First-principles data

non-crystalline In–Ga–Zn oxide with [In]:[Ga]:[Zn] = 1:2:1, O atom (neighbours Ga at 1.81 Å (which has 3 O), Zn at 1.98 Å (4 O), In at 2.12 Å (5 O); 2.99 Å from the defect) at an O vacancy (charge +1; the missing O was bonded to 1 In, 2 Ga and 1 Zn; nearest metals Ga at 1.8 Å, In at 1.9 Å, Ga at 2.1 Å, Zn at 2.5 Å and Zn at 3.5 Å)
functional: LAK on r²SCAN geometries
remark: not checked against measurements; a learned potential made the glass; this form is never the stable one in HSE06
isotropic ¹⁷O hyperfine coupling: -39.7 MHz
principal ¹⁷O hyperfine value (smallest in size): -26.2 MHz
principal ¹⁷O hyperfine value (middle in size): -26.7 MHz
principal ¹⁷O hyperfine value (largest in size): -66.2 MHz

scission of surface-bound CCC into surface-bound C2 and a carbon adatom on Mo(110)
functional: r²SCAN+rVV10//rev-vdW-DF2
remark: not checked against measurements
reaction energy (each species adsorbed separately): -0.87 eV

non-crystalline In–Ga–Zn oxide with [In]:[Ga]:[Zn] = 4:1:1, O atom (bonded to 3 In and 1 Zn; 3.83 Å from the defect) at interstitial H (charge -1; as H on metal; nearest metals In at 1.7 Å, In at 2.1 Å, In at 3.1 Å, Ga at 3.2 Å and Ga at 3.4 Å)
functional: LAK on r²SCAN geometries
remark: such values missed their lab check; a learned potential made the glass; usually not the lowest form at this charge
quadrupole coupling C_Q of ¹⁷O: 4.65 MHz

a-InGaZnO4 (low density, 5.53 g/cc), In atom (bonded to 6 O at 2.05 to 2.37 Å), pristine structure from quench run 7
functional: DFT-r2SCAN
remark: such values missed their lab check, which had only other elements; a learned potential made the glass
quadrupole coupling C_Q of ¹¹⁵In: 245 MHz
field-gradient asymmetry η: 0.26

gaseous MoCp2F2, name: bis(cyclopentadienyl)difluoromolybdenum
functional: PBE0-D3(BJ)//ωB97X-D3(BJ)
remark: not checked against measurements
vertical ionization energy: 6.58 eV
adiabatic ionization energy: 6.25 eV
adiabatic electron affinity (the anion is rearranged): 1.14 eV
anion vertical detachment energy (the anion is rearranged): 2.55 eV

gaseous SiH4
functional: PBE0-D3(BJ)
dipole moment: 0.00 D
HOMO energy: -9.85 eV
calculated HOMO-LUMO gap: 9.75 eV
zero-point energy: 81.3 kJ/mol
standard entropy at 298 K: 205 J/(mol K)

the reaction CH3CCHC(CH3)O* → CH3CCHCCH3* + O* on Al-terminated θ-CuAl2(001)
functional: harmonic transition-state theory on rev-vdW-DF2
remark: this method missed its lab check on barriers
log10 of the forward rate constant in s⁻¹ (200 °C): 10.3
log10 of the forward rate constant in s⁻¹ (300 °C): 10.8
log10 of the forward rate constant in s⁻¹ (400 °C): 11.2
log10 of the backward rate constant in s⁻¹ (300 °C, per site at unit coverages): -0.9

amorphous Ta2O5 with 4.7 OH per nm², reaction O-[C3H9Si]* + HfCl4 → O-HfCl3* + [C3H9Si]Cl at a full inhibitor layer of (dimethylamino)trimethylsilane (bound by SiMe3(NMe2) + H* → SiC3H9* + C2H7N; 3.9 per nm²), 1.27 nm² cell, gas at 10 Pa
functional: transition-state theory on r²SCAN+rVV10
remark: not checked against measurements; a higher saddle may lie on the way; one patch of a glass that a learned potential made; the slab has a lower form; with estimated vibrations
Arrhenius activation energy of the reaction from the adsorbed state (250 °C): 2.43 eV
log10 of the prefactor of the reaction from the adsorbed state in s⁻¹ (250 °C): 12.1
log10 of the rate constant of the reaction from the adsorbed state in s⁻¹ (250 °C): -11.3
log10 of the reverse rate constant in s⁻¹ (250 °C): -0.7
log10 of the reaction probability per collision (250 °C): -24.9

bare RuAl(110), Si atom (in C5H16NSi2; bonded to N and 2 C, and to Ru of the surface) of reacted SiMe3(NHSiMe3) (split into C5H16NSi2 (on Ru) and CH3 (on Ru)), coverage 1.00 per nm²
functional: PBEsol ΔSCF on r²SCAN+rVV10 geometries
remark: its lab check passed, but had no case like this; other products may be lower
core-level Si 2p3/2 binding energy (from the Fermi level, calibrated to one measured line): 100.01 eV

amorphous In-Ga-Zn oxide (In:Ga:Zn = 5:1:6), O atom (bonded to 1 In and 3 Zn at 1.97 to 2.13 Å), defect-free, quenched sample 4
functional: DFT-r2SCAN
remark: such values missed their lab check; a learned potential made the glass
quadrupole coupling C_Q of ¹⁷O: 3.02 MHz
field-gradient asymmetry η: 0.38

pristine Ru(0001), reaction TiCl4 → TiCl3* + Cl*, 1.01 nm² supercell, gas pressure 10 Pa
functional: transition-state theory on optB88-vdW//r²SCAN+rVV10
remark: r2SCAN+rVV10 missed its lab check on sticking probabilities; a higher saddle may lie on the way; other bonds change too
Arrhenius activation energy of the reaction from the adsorbed state (250 °C): 0.22 eV
log10 of the rate constant of the reaction from the adsorbed state in s⁻¹ (250 °C): 10.7
log10 of the reverse rate constant in s⁻¹ (250 °C): 9.7
log10 of the forward rate per site in s⁻¹, ignoring the reverse reaction (250 °C): 4.2

neutral loss of CO on electron ionization of gaseous W(CO)(PH3) (products: W(PH3)⁺ + CO + 2 e⁻)
functional: B2GP-PLYP-D3(BJ)//ωB97X-D3(BJ)
remark: not checked against measurements
thermochemical threshold energy at 0 K: 8.11 eV

fluorine interstitial defect in a-Ga-Zn-O, Ga/Zn = 1/1, site where it relaxes to a fluoride ion in charge state -1, F coordinated to two Zn atoms at 2.03 and 2.05 Å, EF at the CBM, relative to ½F2
functional: DFT-HSE06
remark: a learned potential made the glass; not checked against measurements; one site in one model
formation energy (charge -1): -3.59 eV

fluorinated (0001)-oriented alpha-phase Al2O3, fluorine areal density 15.3×10¹⁴ cm⁻², reaction Al* + 3 F* + Ga(NMe2)3(g) → Al vacancy + AlF2(NMe2)(g) + GaF(NMe2)2(g) at a top Al atom (originally bonded to 3 O and 3 F), simulation cell with a 1.37 nm² cross-section parallel to the surface
functional: HSE06-D3(BJ)//r²SCAN+rVV10
remark: r2SCAN+rVV10 missed its lab check on which materials etch
overall reaction energy per atom removed: 4.75 eV

oxygen vacancy near the a-HfO2/a-In2O3 interface, a-HfO2 side of interface 1, d = 2.0 Å
functional: TASK
remark: one site in one model; shallow levels aren't counted; a lower structure may be missing
stable charge across the gap of amorphous In2O3: 2 e

Al3Lu (Pm-3m), interstitial Lu, in an open site, not as a dumbbell, lowest such form found
functional: PBEsol + dilute-defect thermodynamics with r²SCAN vibrations
remark: not checked against measurements
log10 of the equilibrium concentration per lattice site at 400 °C (stoichiometric crystal): -24.9
log10 of the equilibrium concentration per lattice site at 400 °C (0.2 at.% excess Al): -31.4
log10 of the equilibrium concentration per lattice site at 400 °C (0.2 at.% excess Lu): -17.0

Pbcn ZrO2 (110) slab in vacuum (3 cation layers), indices in the a, b, c = 5.0, 5.6, 5.2 Å setting, adsorbate-free
functional: PBEsol on r²SCAN+rVV10 geometries
remark: not checked against measurements; the Pbcn crystal isn't quite a minimum; it may have no barrier to the lower form; only metastable
surface energy (mean of both faces): 1.32 J/m²
energy relative to the bulk monoclinic (P21/c) phase: 695.6 meV per cation
magnitude of the difference between its faces' vacuum levels: 0.01 eV

(2×1)-reconstructed Si(100) with one H on every dimer atom after H→I exchange of 1.7 per nm², removal of one surface atom as SiI2(g), simulation cell with a 1.18 nm² cross-section parallel to the surface
functional: RPBE//r²SCAN+rVV10
remark: not checked against measurements; an upper bound
removal energy (at the easiest site found, with any ligands taken from the surface): 4.86 eV

pristine Pt(111), reaction HfCl4 → HfCl3* + Cl* at a full inhibitor layer of acetylacetone (enol) (bound by Hacac → C5H7O2* + ½ H2; 2.4 per nm²), 1.67 nm² supercell, gas pressure 10 Pa
functional: transition-state theory on optB88-vdW//r²SCAN+rVV10
remark: not checked against measurements; the product can fall back, so it assumes a further step that takes 1 s; with estimated vibrations
log10 of the net rate per site in s⁻¹, ignoring competing reactions (150 °C): -8.0
log10 of the net rate per site in s⁻¹, ignoring competing reactions (250 °C): -8.8
log10 of the net rate per site in s⁻¹, ignoring competing reactions (350 °C): -9.4

pristine Al(111) surface, reaction RuO4 → RuO3* + O* (dissociative adsorption), cell cross-section 1.10 nm² parallel to the surface
functional: RPBE//r²SCAN+rVV10
remark: r2SCAN+rVV10 missed its lab check on barriers; a higher saddle may lie on the way; a lower path may exist; other bonds change too; the saddle covers only a later part of the step
activation barrier (from the start of the path): 0.84 eV
transition-state energy (relative to the separated reactants): -6.54 eV
reverse barrier: 1.50 eV

Si–Ge oxidation reaction between HO2⁻ and the SiH(OH)2–GeH3 molecular cluster model of SiGe in aqueous solution, 3 more waters included explicitly, 1 mol dm⁻³ etchant, oxidation proceeds stepwise
functional: LC-ωPBE-D3(BJ)/SMD//B3LYP-D4
remark: this method missed its lab check; ωB97M-V's barriers for Ge and SiGe are far above those from measured etch rates
Gibbs energy barrier at 25 °C (largest rise from the reactants or any minimum reached first): 52.8 kJ/mol
log10 of the Eyring rate per bond in s⁻¹ (25 °C, 1 mol/L of etchant): 3.5

amorphous SiO2 with 4.1 OH per nm², band of the rock of CH3 bonded to Si (the 2nd highest in wavenumber of 3 such; one mode per cell) at the reacting site before the step O-H* + O-SiMe2(NMe2)* → (O)2SiMe2* + HNMe2 (earlier: SiMe2(NMe2)2 binds at O-H and loses NMe2 as HNMe2), 1.5 nm² cell
functional: DFT-PBEsol
remark: such values missed their lab check in r2SCAN+rVV10; one small patch, and a learned potential made the glass
harmonic wavenumber: 710 cm-1

zinc-blende SiGe (F-43m), Ca migration by the interstitial mechanism, an ordered alloy, path: the lowest for long-range travel, charge +2
functional: DFT-r2SCAN
remark: not checked against measurements
migration barrier at a hydrostatic volume change of -1.5%: 1.584 eV
migration barrier at a hydrostatic volume change of +1.5%: 1.511 eV
migration barrier at -2% biaxial strain in the (001) plane in the most favourable orientation: 1.600 eV
migration barrier at +2% biaxial strain in the (001) plane in the most favourable orientation: 1.474 eV
migration barrier at -1% strain under uniaxial stress along [110] in the most favourable orientation: 1.505 eV
migration barrier at +1% strain under uniaxial stress along [110] in the most favourable orientation: 1.476 eV

β-Si3N4(0001) with 6.0 OH and 6.0 NH per nm², reaction aniline → NHPh* + H* (by N-H scission, opening one of the surface's Si-N bonds), 1.50 nm² cell
functional: optB88-vdW//r²SCAN+rVV10
remark: not checked against measurements; the slab has a lower form
reaction energy (from the separated reactants to the adsorbed products): 1.03 eV